Computed values

compound, symmetry, system, theory, remark, result
tetragonal Ca2BiVO6, "I4/m, #87", -, LDA, -, calculated smallest direct gap 0.769 eV
trigonal Hf2NbN3, "P-3m1, #164", -, GGA-PBE, -, cell volume per atom 11.4 Å³/atom
cubic Cs3AlF6, Fm-3m, -1% uniaxial strain along [111], GGA-PBEsol, -, "lowest zone-centre optic mode frequency (negative when imaginary) -50.22 1/cm; orientationally averaged electronic relative permittivity εr,∞ 2.334; n_avg (long-wavelength limit, mean over directions) 1.528; double refraction (ne − no) 0.002"
TiTaRuAl, P4mm, -, GGA-PBEsol, -, calculated band gap Eg 0.00 eV
rhombohedral K2RuCl3Br3, "R3m, #160", (0001)-plane biaxial strain: +1%, revPBE, -, density of states N(E) averaged over approximately EF ± 0.2 eV 0.656 states/eV per atom; spin polarization ratio near the Fermi energy -99.99 %; maximum local spin moment 1.443 μB
rhombohedral ordered GaP0.2As0.8, "R3m, #160", (0001)-plane biaxial strain: +0.5%, r²SCAN, -, hole eff. mass (directional harmonic avg.) 0.140 m0
orthorhombic MgZnCd2F8, "Immm, #71", -, HSE06@PBE, -, calculated smallest direct gap 5.973 eV
rhombohedral YInN2, "R-3m, #166", -, GGA-PBEsol, -, c13 94.23 GPa; c33 300.6 GPa; c44 69.63 GPa; νH 0.286; longitudinal wave speed cL in a polycrystal 6.318 km/s; polycrystalline shear wave velocity 3.460 km/s
monoclinic In3Al2As4Sb, "Cm, #8", -, PET-OMAD-S (machine-learned potential), -, Voigt–Reuss–Hill shear modulus 27.10 GPa; Young's modulus (Voigt–Reuss–Hill average) 69.77 GPa; νH 0.287; HV (empirical estimate) 4.092 GPa; longitudinal wave speed cL in a polycrystal 4.259 km/s; polycrystalline shear wave velocity 2.327 km/s
PbTiO2S, P4mm, at 10 GPa, GGA-PBE, -, volumetric strain -10.80 %
monoclinic Cd3Zn3STe5, "Cm, #8", (001)-plane biaxial strain: -0.5%, Stillinger-Weber (force field), -, cell volume per atom 29.2 Å³/atom
CoPt2Si6, Immm, -, LDA, -, density of states N(E) averaged over approximately EF ± 0.2 eV 0.167 states/eV per atom
TaNbNi2Al4, Cm, at 5 GPa, GGA-PBEsol, -, longest Ta bond length in the first coordination shell 2.776 Å; volumetric strain -3.023 %
monoclinic SnPb3Se3Te, "Pm, #6", -, LDA, -, E_form -0.42 eV/atom
trigonal InAl2P2N, "P3m1, #156", -, PET-MAD-S 1.6 (machine-learned potential), -, cell volume per atom 18.6 Å³/atom
tetragonal ordered Ni3Ge0.5Si0.5, "P4/mmm, #123", (001)-plane biaxial strain: -1%, GGA-PBE, -, cell volume per atom 11.0 Å³/atom
trigonal FeCoPt, "P3m1, #156", -, SevenNet-l3i5 (machine-learned potential), -, cell volume per atom 12.6 Å³/atom
tetragonal ordered Cd0.5Hg0.5S, "P-4m2, #115", at the lattice parameters of CdHgSe2, r²SCANh, -, calculated band gap Eg 0.97 eV
calcite CaCO3, R-3c, +2.25% shear strain between [1-100] and [0001], r²SCAN, doubtful, effective mass of electrons 1.80 m0
rhombohedral Mg2Cd2HgS5, "R3m, #160", -, PBE+D3(BJ), doubtful: it includes the strain energy of another functional's geometry, E_form -0.91 eV/atom
wurtzite Si0.5Ge0.5, -, (0001)-plane biaxial strain: +3.6%, GGA-PBEsol, -, cell volume per atom 22.7 Å³/atom
tetragonal NbTeF2, "P4/mmm, #123", -, GGA-PBEsol, -, cell parameter a 4.044 Å; lattice parameter c 5.378 Å; crystal density 4.882 g/cm³; mean nearest-neighbour (NN) spacing 2.189 Å; minimum first-shell distance around Nb 2.022 Å; longest Nb bond length in the first coordination shell 2.022 Å
trigonal In2Ga2SSe3, "P3m1, #156", pressurized to 1 GPa, PBE+D3(BJ), -, calculated smallest direct gap 0.530 eV
tetragonal Ca4PI5, "I4/mmm, #139", -, PET-OMAD-S+D3(BJ) (machine-learned potential), -, cell volume per atom 36.2 Å³/atom
CuCdZnO3, P3m1, -, SevenNet-l3i5 (machine-learned potential), -, cell volume per atom 13.6 Å³/atom
monoclinic Hg2ZnTe3, "C2, #5", -, HSE06@PBE, -, calculated band gap Eg 1.21 eV
monoclinic Sn2Ge2S3Se3, "C2/m, #12", -, rev-vdW-DF2, -, crystal density 5.140 g/cm³; mean nearest-neighbour (NN) spacing 2.612 Å; cell parameter a 18.39 Å; b 3.859 Å; lattice parameter c 6.553 Å; conventional-cell β 95.98 degrees
antifluorite Li2O, -, -, GW (G0W0 from PBE), -, calculated smallest direct gap 7.845 eV
cubic Fe2ZrO4, "Fd-3m, #227", -, GGA-PBE, -, crystal density 5.266 g/cm³; mean nearest-neighbour (NN) spacing 2.026 Å; cell parameter a 8.765 Å; average of the 4 shortest interatomic distances from the Zr site 1.978 Å
Ni6MoSi6, P6/mmm, -, GGA-PBEsol, doubtful: it includes the strain energy of another functional's geometry, E_form -0.56 eV/atom
ZrSi2, Fddd, -, r²SCAN, -, density of states N(E) averaged over approximately EF ± 0.2 eV 0.308 states/eV per atom
antifluorite Na2Se, -, -2% [001] uniaxial strain, HSE06@PBE, -, calculated smallest direct gap 2.853 eV